First-principles data

compound  symmetry  case  functional  remark  result
N2H4(ad) → NH2NH(ad) + H(ad) on EtCp/Ir(111) (EtCp precoverage 1.2 × 10¹⁴ cm⁻²)  -  supercell area of 1.61 nm²  r2SCAN+rVV10//rev-vdW-DF2  the same calculation in rev-vdW-DF2 missed its lab check on clean surfaces' barriers  activation barrier from the adsorbed reactant 0.72 eV; reverse activation barrier from the separately adsorbed products 0.95 eV
amorphous Ga-Zn oxide (Ga:Zn = 2:1)  -  Ga atom (bonded to 4 O at 1.82 to 1.90 Å) (the highest in coupling of 4 such), defect-free, quenched sample 7  HSE06 on r2SCAN geometries  such values missed their lab check; a learned potential made the glass  quadrupole coupling C_Q of ⁷¹Ga 17.7 MHz
Si-doped InAlP2 (P-4m2, 6.25% of Al sites substituted, 6.8×10²⁰ cm⁻³)  -  chemically ordered alloy, periodic neutral impurities, r2SCAN lattice of the undoped host, spin-orbit coupling neglected  HSE06 on r2SCAN geometries  this method missed its lab check  calculated change in the band gap on doping (between the host-like band edges) -0.034 eV
cubic RhAl (rhodium aluminide)  Pm-3m, #221  Os atom occupying a Rh lattice site, Δμi ≤ 0 and vacancy E_f ≥ 0 as the only bounds on the rich limits, no limits from other compounds  r²SCAN  not checked against measurements  solution energy (Rh-rich, Os from bulk Os) 0.77 eV; solution energy (Al-rich, Os from bulk Os) -1.01 eV
InP (indium phosphide)  -  W atom occupying an In lattice site, neutral charge state, 1 unpaired electron, defect concentration 1 × 10²⁰ cm⁻³  r2SCAN + T-matrix and Boltzmann transport  this method missed its lab check; leaves out scattering by the defect's spin or reorientation; sensitive to a small gap between the defect's levels  mean phonon-defect scattering rate from the mass change alone (0.5 THz) 0.020 ns⁻¹; mean phonon-defect scattering rate from the mass change alone (1 THz) 0.60 ns⁻¹; mean phonon-defect scattering rate from the mass change alone (1.5 THz) 15 ns⁻¹; mean phonon-defect scattering rate from the mass change alone (2 THz) 21 ns⁻¹; mean phonon-defect scattering rate from the mass change alone (3 THz) 11 ns⁻¹
a-InZnO (In:Zn = 5:1)  -  O atom (bonded to 3 In and 1 Zn; 3.07 Å from the defect) at an O vacancy holding two H (charge 0; as two H on metals; the missing O was bonded to 3 In; nearest metals In at 1.8 Å, In at 2.3 Å, In at 2.4 Å, In at 3.1 Å and In at 3.3 Å)  HSE06 on r2SCAN geometries  such values missed their lab check; a learned potential made the glass  quadrupole coupling C_Q of ¹⁷O 1.37 MHz
cubic Y2O3  Ia-3  N on O's site next to Si on Y's site, charge -2, on the Y site with 6 O at 2.25 to 2.33 Å, atom: Y with 5 O at 2.24 to 2.38 Å, 1 N at 2.40 Å and 1 Si at 2.89 Å, 2.4 Å from the defect  r2SCAN ΔSCF  such values missed their lab check, which had only other elements  core-level Y 3d binding-energy shift (relative to the same site in the perfect crystal) -1.09 eV; core-level Y 3d binding-energy shift (relative to the mean over Y's sites in the perfect crystal) -1.11 eV; initial-state part of the Y 3d shift (relative to the same site in the perfect crystal) -0.71 eV; final-state (screening) part of the Y 3d shift (relative to the same site in the perfect crystal) -0.38 eV
V_Ga(H)_2 defect near the interface of an Al2O3 overlayer on GaN(0001)  -  0.8 Å inside GaN from interface 1, Al2O3/GaN on the (0001) Ga face  HSE06  one site in one model; this method missed its lab check  isotropic N-14 hyperfine coupling of the atom with the most spin (charge state +4) 22.8 MHz
amorphous In-Ga-Zn-O (In:Ga:Zn = 1:3:6)  -  O atom (neighbours Zn at 1.98 Å (which has 4 O), Zn at 1.99 Å (4 O), Zn at 2.01 Å (4 O), In at 2.18 Å (3 O); 1.54 Å from the defect) at an O vacancy (charge 0; the missing O was bonded to 1 In, 1 Ga and 2 Zn; nearest metals In at 1.6 Å, Ga at 1.9 Å, Zn at 2.1 Å, Zn at 2.1 Å and Zn at 3.5 Å)  HSE06 ΔSCF on r2SCAN geometries  not checked against measurements; a learned potential made the glass  core-level O 1s binding-energy shift (relative to its element's mean in the defect-free film) -0.04 eV
amorphous In-Ga-Zn-O (In:Ga:Zn = 3:1:1)  -  O atom (bonded to 2 In and 1 Ga; 3.30 Å from the defect) at an O vacancy (charge +2; the missing O was bonded to 3 In and 1 Zn; nearest metals In at 2.2 Å, In at 2.4 Å, Zn at 2.7 Å, In at 2.7 Å and Zn at 2.9 Å)  HSE06 on r2SCAN geometries  such values missed their lab check; a learned potential made the glass  quadrupole coupling C_Q of ¹⁷O 5.74 MHz
mixed H/Cl-terminated Ge(100)-(2×1), made from the one-H-per-dimer-atom surface by replacing 4.7 H per nm² with Cl  -  reaction H(surface) + HCl(g) → Cl(surface) + H2(g), 1.28 nm² supercell  HSE06//r2SCAN+rVV10  r2SCAN+rVV10 missed its lab check on metals  mean reaction energy (from zero up to this coverage) -0.45 eV; mean reaction energy (from 3.1 per nm² up to this coverage) -0.36 eV
wurtzite-structure BeO  -  stress-free, uniform polarization reversal through the layered hexagonal structure  r2SCAN+rVV10  not checked against measurements; the saddle didn't fully converge; the band's highest image may be no saddle  switching barrier 302.8 meV per formula unit
cubic SrTiO3 (Pm-3m) with H at 1.23% of the O positions and a dopant density of 6.2 × 10²⁰ /cm³  -  periodic charge-neutral doping, pristine r2SCAN lattice constants, SOC not included  LAK on r2SCAN geometries  the same calculation in HSE06 missed its lab check  calculated change in the band gap on doping (between the host-like band edges) 0.093 eV
wurtzite GaN  P63mc  Be on Ga's site next to In on Ga's site, charge 0, spin 1/2, about C1 symmetry, nucleus: In with 4 N at 2.10 to 2.12 Å, part of the defect, 3.82 Å from the atom with the most spin  r2SCAN on HSE06 geometries  the isotropic part lacks core polarization  isotropic ¹¹⁵In hyperfine coupling a -5.65 MHz; axial ¹¹⁵In hyperfine coupling b (A∥ = a + 2b) 0.35 MHz
protonolysis reaction Sc(OH)Cl2(g) + H2O(g) → Sc(OH)2Cl(g) + HCl(g)  -  -  PBE0-D3(BJ)//ωB97X-D3(BJ)  the same calculation in ωB97M-V missed its lab check on transition metals' reaction enthalpies  reaction enthalpy at 298 K 39.7 kJ/mol
tetragonal polymorph of Hf0.5Zr0.5O2 (P42/nmc)  -  εxx = εyy = -3% referred to the polar phase's (011) plane, this phase's own lowest-energy orientation, one SQS realization, Hf16Zr16O64  LDA  the same calculation in r2SCAN+rVV10 missed its lab check; the tetragonal cell is distorted, and is tetragonal only on average  energy relative to the polar Pca21 film -36.2 meV per formula unit
amorphous In-Ga-Zn-O (In:Ga:Zn = 10:1:1)  -  In atom (bonded to 5 O at 2.03 to 2.31 Å), pristine structure from quench run 6  HSE06 on r2SCAN geometries  such values missed their lab check, which had only other elements; a learned potential made the glass  quadrupole coupling C_Q of ¹¹⁵In -171 MHz
reaction Ru(cymene)(chd)* → Ru(cyclo[C(CH(CH3)2)CHCHC(CH2)CHCH])(chd)* + H* on Ru(0001) precovered with 5.0 O per nm²  -  1.59 nm² cell, chd: 1,3-cyclohexadiene, cymene: p-cymene  harmonic transition-state theory on rev-vdW-DF2  this method missed its lab check on clean surfaces' barriers; any barrier to entering the layer is left out; may be too fast, as any rise to the separated fragments isn't counted  log10 of the reaction probability per collision from the gas (300 °C, if the layer doesn't block it) 0.0
otherwise H-covered Si(110)  -  band of the Si-H stretch of SiH bonded to three Si (2 modes per cell) at the reacting site after the step Ga(CH3)3(g) → Ga(CH3)2* + CH3* (at two bonded surface atoms (bare Si and bare Si)), 1.3 nm² cell  r2SCAN+rVV10  the product may have lower forms  harmonic wavenumber of the band's lowest mode 2116 cm-1; harmonic wavenumber of the band's highest mode 2142 cm-1
pristine silver (100) surface  -  recoil ejection of Ag from the surface, outermost Ag atom (8 Ag–Ag bonds to the surface) given a recoil energy of 3.781 eV along the outward normal, 1.33 nm² cell, 0 K, single trajectory  r2SCAN molecular dynamics  -  greatest force pulling the Ag back 1.19 eV/Å; rise of the Ag at the greatest force 1.55 Å; angle of its flight from the normal (as the Ag comes clear) 0 degrees; kinetic energy of its lateral motion (as the Ag comes clear) 0.00 eV; kinetic energy of the slab (as the Ag comes clear) 0.07 eV; largest displacement in the slab (as the Ag comes clear) 0.21 Å
ZnO (zinc oxide)  -  Pd atom occupying a Zn lattice site, ground-state configuration in each charge state  HSE06  not checked against measurements  transition level above valence band (+1/0) 1.18 eV; pressure coefficient of the transition level's height above the valence band (+1/0) -10 meV/GPa; pressure coefficient of the transition level's depth below the conduction band (+1/0) 26 meV/GPa
4H-silicon carbide  P63mc, #186  As atom occupying a Si lattice site paired with a Ti atom occupying a Si lattice site, ground-state configuration in each charge state  HSE06  the pair may not be bound; not checked against measurements  transition level above valence band (+1/0) 2.48 eV; pressure coefficient of the transition level's height above the valence band (+1/0) 12 meV/GPa; pressure coefficient of the transition level's depth below the conduction band (+1/0) -10 meV/GPa
sapphire (alumina)  -  Ca atom occupying an Al lattice site paired with a Cl atom occupying an O lattice site, charge +1, spin 1/2, about C1 symmetry, nucleus: Al with 6 O at 1.85 to 1.97 Å, 1.87 Å from the atom with the most spin  DD-PBE0 on HSE06 geometries  the isotropic part lacks core polarization  isotropic ²⁷Al hyperfine coupling a -12.7 MHz; axial ²⁷Al hyperfine coupling b (A∥ = a + 2b) 0.78 MHz
(110) surface of AlAs, otherwise clean  -  reaction SH* → S* + H* (decomposition of an adsorbed fragment; the group's H moves to a surface As atom that is three or more bonds from its site, and its S atom bonds to a surface Al atom that is two bonds from its site) at two bonded surface atoms (Al-SH and As-H), cell area 1.36 nm²  HSE06-D3(BJ)//r2SCAN+rVV10  its k-points omit Γ, so the gap may be too wide  calculated gap of the thin slab with its surface states (before the step) 2.27 eV; highest occupied level of the slab (before the step, relative to vacuum) -6.04 eV; lowest unoccupied level of the slab (before the step, relative to vacuum) -3.77 eV
hexagonal TaSi2 (tantalum disilicide)  P6222, #180  dissolved Sc, Δμi ≤ 0 and vacancy E_f ≥ 0 as the only bounds on the rich limits, no limits from other compounds  optB86b-vdW on r2SCAN geometries  the same calculation in r2SCAN missed its lab check; this route is in doubt  equilibrium activation energy of diffusion by Ta vacancies, from its most stable site (Ta-rich) 8.52 eV; equilibrium activation energy of diffusion by Ta vacancies, from its most stable site (Si-rich) 7.16 eV
the gas-phase reaction CoCp2 + SiF(OSiH3)3 → CoCpF + Si(OSiH3)3(cyclo[CHCHCHCHCH])  -  second reactant: a molecular model of a fluoride; surface modeled: silica  ωB97M-V//ωB97X-D3(BJ)  -  Eckart tunneling factor at the highest transition state (100 °C, quartet path) 1; Eckart tunneling factor at the highest transition state (200 °C, quartet path) 1; Eckart tunneling factor at the highest transition state (300 °C, quartet path) 1; Eckart tunneling factor at the highest transition state (400 °C, quartet path) 1
gallium vacancy in the vicinity of the interface between a pseudomorphic Al0.5Ga0.5N layer and GaN(0001)  -  GaN side of interface 1, the Ga-face (0001) of GaN facing Al0.5Ga0.5N, 6.2 Å in, 4 N neighbours  r²SCAN  one site in one model; the defect moves or rebonds away from this site; the same calculation in HSE06 missed its lab check  effective correlation energy U (charge +3) 0.73 eV
solid Ti(C10H18N2P)3 (C10H18N2P has SMILES CC(C)(C)c1n[n-]c(C(C)(C)C)p1)  -  molecular crystal, P-1, Z = 2 (primitive cell), ordered model of the disordered structure  r2SCAN+rVV10//rev-vdW-DF2  the same calculation in rev-vdW-DF2 missed its lab check on differences between like compounds  static sublimation energy (no vibrations) 177.1 kJ/mol; sublimation enthalpy at 298 K (estimated as the static energy minus 2RT) 172.1 kJ/mol
amorphous In-Ga-Zn-O (In:Ga:Zn = 3:2:1)  -  O atom (bonded to 1 In, 1 Ga and 2 Zn; 3.35 Å from the defect) at interstitial H (charge -1; as a hydroxyl; nearest metals Zn at 2.4 Å, Ga at 2.4 Å, Ga at 2.5 Å, Ga at 2.7 Å and In at 2.9 Å)  LAK on r2SCAN geometries  such values missed their lab check; a learned potential made the glass; metals trap two of the electrons, and in HSE06 such forms are almost never as stable as charge +1; includes a lasting rearrangement of the glass  quadrupole coupling C_Q of ¹⁷O 2.74 MHz
α-cristobalite SiO2 (101) with silanol number αOH = 4.9 nm⁻² (single silanols)  -  S atom (in HMnS; bonded to H and Mn; accepting an H bond from O) of the adsorbed product of the step O-Mn(EtCp)* + H2S → O-Mn(SH)* + EtCpH (earlier: Mn(EtCp)2 binds at O-H and loses EtCp as EtCpH), surface coverage 0.61 nm⁻²  PBEsol ΔSCF on r2SCAN+rVV10 geometries  its lab check passed, but had no case like this; the product may have lower forms  core-level S 2p3/2 binding energy (from the vacuum level of the adsorbate-free surface, calibrated to one measured line) 167.45 eV
GaP (gallium phosphide)  -  N atom occupying a P lattice site paired with a Ga vacancy defect, charge -2, spin 1/2, about C1 symmetry, nucleus: P with 4 Ga at 2.36 to 2.41 Å, 7.45 Å from the atom with the most spin  HSE06  the isotropic part lacks core polarization  principal ³¹P hyperfine value (smallest in size) 17.9 MHz; principal ³¹P hyperfine value (middle in size) 18.6 MHz; principal ³¹P hyperfine value (largest in size) 55.1 MHz
O vacancy in the vicinity of the a-Al2O3/a-ZrO2 interface  -  distance to interface 1 = 1.9 Å, in a-Al2O3, Al coordination number 3  HSE06  one site in one model; the glass itself may hold the carrier; includes a wider rearrangement of the stack; not converged with the cell's size; a lower structure may be missing; this method missed its lab check; includes rebonding  mass-weighted displacement ΔQ between the charge states (+2/0) 22.4 amu^½ Å